Crystal	Space group	Functional	Result
YSc2N3	P-3m1	PET-OMat-S (machine-learned potential)	volume 13 Å³/atom
GeSi3C3Sn	P3m1	GGA-PBE	volume 14 Å³/atom
MgSnN2	R3m	WC	volume 14 Å³/atom
LuTaO4	P-4m2	GGA-PBE	lowest zone-center optical phonon frequency (negative if imaginary) -165.7 cm-1